Calculated properties

Calculations on RbKSb₂S₄ (space group #5) with r2SCAN+rVV10 yield a single-crystal elastic constant C11 of 33.2 GPa, a single-crystal elastic constant C12 of 17.9 GPa, a single-crystal elastic constant C13 of 15.5 GPa, a single-crystal elastic constant C22 of 18.6 GPa, a single-crystal elastic constant C23 of 7.1 GPa and a single-crystal elastic constant C33 of 65.3 GPa. Calculations on Sr2Pt5Cu5 (space group Pmmm) with r2SCAN yield a Bader volume averaged over Sr sites of 17.1 Å^3, a Bader volume averaged over Pt sites of 21.3 Å^3 and a Bader volume averaged over Cu sites of 12.7 Å^3. With r2SCAN+rVV10, we obtain for KHg₂InS₄ (space group #23) a B_0 of 26 GPa. Calculations on Ti₅CoPd₄ (space group #25) with r2SCAN yield a V/N of 15.1 A^3/atom. With r2SCAN, we obtain for Ca₂MgZn₂ (space group #15) a volume-normalised absorption cross-section of a small spherical particle in water over 400–700 nm of 37 μm²/μm³ and a volume-normalised absorption cross-section of a small spherical particle in water over 700–1350 nm of 2.8 μm²/μm³. With r2SCAN, we obtain for LaNi₄Zn (space group #187) a reflectance (λ = 450 nm) of 51 %, a reflectance (λ = 550 nm) of 60 %, a reflectance (λ = 633 nm) of 61 % and a reflectance (λ = 650 nm) of 62 %. Calculations on TiV₂Ga₂ (space group #127) with r2SCAN yield a V/N of 15.1 A^3/atom. With r2SCAN+U, we obtain for RbUBr₄ (space group #15) a saturation magnetisation μ_0M_s of 0.16 T. With r2SCAN+rVV10, we obtain for La₄Bi₂SbTe (space group #10) a single-crystal elastic constant C11 of 96.6 GPa, a single-crystal elastic constant C12 of 29.0 GPa, a single-crystal elastic constant C13 of 43.3 GPa, a single-crystal elastic constant C22 of 97.1 GPa, a single-crystal elastic constant C23 of 43.5 GPa and a single-crystal elastic constant C33 of 81.8 GPa. With r2SCAN, we obtain for Y₅AgIn₄ (space group #123) an elastic shear modulus of 28.6 GPa, an elastic modulus of 74.6 GPa, a Poisson's coefficient ν of 0.30, a mass per unit volume of 6.47 g/cc, a hydrostatic bulk modulus of 63.0 GPa and an A_U of 2.1. With r2SCAN + spin-orbit coupling, we obtain for BaSn(PO4)2 (space group C2/m) a spin-splitting energy ΔE (VB) of 0.00 meV, a linear-in-k valence-band spin-splitting parameter of 0.00 eV Å, a spin splitting of the conduction band of 0.00 meV and a conduction band spin splitting parameter α_c of 0.00 eV Å. With r2SCAN+rVV10, we obtain for Ca₄PbBiF (space group #63) a heat of formation of -1.58 eV/atom.